{"formula": "Pb₂Sc₃", "sg": "#166", "xc": "LDA", "energy of formation [eV/atom]": -0.30}